Task: estimate the HLE17 result for the (010) facet of NaC in No. 71 (t_film = 8.1 Å).
Answer: ionization potential 6.34 eV

Task: estimate the r²SCAN result for the (100) facet of KSnBr3 in No. 63 (t_film = 6.4 Å).
Answer: ionization potential 4.28 eV

Q: What does HSE03 give for a sheet of BiSb3Se4Te2 in Cm (1 layer) (remark: doubtful)?
A: The ionization potential is 5.82 eV.

Q: What does HISS give for the (110) facet of Y2Sc2AlN5 in No. 12 (t_film = 12.1 Å)?
A: The ionization potential is 3.54 eV.

Task: estimate the HSE06 result for the (11-20) facet of LaInO3 in No. 194 (t_film = 7.6 Å).
Answer: ionization potential 5.94 eV

Q: What does r²SCAN give for the (10-11) facet of SrOs2O6 in No. 162 (t_film = 6.8 Å)?
A: The ionization potential is 4.13 eV.

Task: estimate the PBEsol result for the (100) facet of CaCu2GeS4 in No. 121 (t_film = 8.7 Å).
Answer: ionization potential 4.99 eV

Q: What does mBEEF give for the (11-20) facet of Th2N2Se in No. 164 (t_film = 4.0 Å)?
A: The ionization potential is 4.42 eV.

Task: estimate the PBEsol result for the (100) facet of CdHg2SeTe2 in No. 36 (t_film = 13.5 Å).
Answer: ionization potential 5.20 eV

Task: estimate the PBEsol result for the (11-20) facet of AgAlSe2 in No. 166 (t_film = 5.6 Å).
Answer: ionization potential 5.55 eV

Task: estimate the LDA result for the (100) facet of ZnAlNO in No. 29 (t_film = 5.5 Å).
Answer: ionization potential 5.68 eV

Task: estimate the HSE06 result for a freestanding sheet of HMnCl3 in No. 2 (1-layer) (remark: not the ground state).
Answer: ionization potential 7.38 eV

Task: estimate the r²SCAN+D3(BJ) result for a freestanding sheet of GaAlS3 in No. 36 (1-layer).
Answer: ionization potential 7.07 eV

Task: estimate the r²SCAN+D3(BJ)-ATM result for a freestanding sheet of HfSnPtSe6.
Answer: ionization potential 6.04 eV

Task: estimate the HSE06 result for the (010) facet of Cu3Nb2O8 in No. 2 (t_film = 9.6 Å) (remark: not the ground state).
Answer: ionization potential 2.68 eV

Q: What does HSE06 give for the (110) facet of Sr4SSe3 in No. 13 (t_film = 11.0 Å)?
A: The ionization potential is 5.24 eV.

Task: estimate the PBEsol result for the (11-20) facet of MgZn2P2 in No. 164 (t_film = 3.9 Å).
Answer: ionization potential 5.10 eV

Q: What does HSE06 give for the (010) facet of RbLiCdS2 in No. 12 (t_film = 8.4 Å)?
A: The ionization potential is 5.18 eV.

Q: What does r²SCAN give for the (11-20) facet of Pb2CdSnTe4 in No. 160 (t_film = 8.9 Å)?
A: The ionization potential is 4.82 eV.

Task: estimate the HISS result for the (11-20) facet of Na4CdAs2 in No. 166 (t_film = 10.2 Å).
Answer: ionization potential 4.07 eV

Q: What does LDA give for a neutral Vac_O center (site 1 of 3) in a sheet of PdN2O6 (36-atom simulation cell) (remark: doubtful)?
A: The ionization potential is 7.28 eV.

Task: estimate the HSE06 result for the (11-20) facet of Ti3InS6 in No. 148 (t_film = 5.8 Å).
Answer: ionization potential 4.75 eV

In the lab, MgO (Fm-3m) shows an ionisation energy of 6.7 eV (MIES).
Q: What does PBEsol give for the (11-20) facet of MgO in No. 186 (t_film = 6.5 Å)?
A: The ionization potential is 5.65 eV.

Q: What does mTASK give for a Se_S center (next to 2 Hf and 1 Zr) in a sheet of Hf3ZrS8 (substitution level 1/24)?
A: The ionization potential is 6.80 eV.

Q: What does r²SCAN give for the (100) facet of CdZn2S3 in No. 44 (t_film = 5.8 Å)?
A: The ionization potential is 6.18 eV.

Q: What does LDA give for the (100) facet of SrO2 in No. 63 (t_film = 7.7 Å)?
A: The ionization potential is 3.95 eV.

Task: estimate the HSE06 result for the (010) facet of Sc4GaN5 in No. 71 (t_film = 6.7 Å).
Answer: ionization potential 4.30 eV

Q: What does HSE06 give for the (11-20) facet of RbLiRuF6 in No. 149 (t_film = 5.3 Å) (remark: doubtful: the run may have ended in a false, metastable or unconverged electronic or spin state)?
A: The ionization potential is 7.55 eV.

Q: What does r²SCAN give for the (010) facet of SnGe3 in No. 44 (H-terminated 6.8 Å slab)?
A: The ionization potential is 4.51 eV.

Q: What does r²SCAN+SOC give for the (11-20) facet of FrLuS2 in No. 166 (t_film = 7.9 Å)?
A: The ionization potential is 4.31 eV.

Q: What does rVV10 give for a freestanding sheet of BiSb2GaSe6 in No. 8 (3 monolayers) (remark: doubtful)?
A: The ionization potential is 5.53 eV.

Q: What does rev-vdW-DF2 give for a (010)-oriented film of BeZnTe2 (~8 Å thick ({11-20} of the parent hexagonal lattice), outermost Te replaced by S)?
A: The ionization potential is 5.78 eV.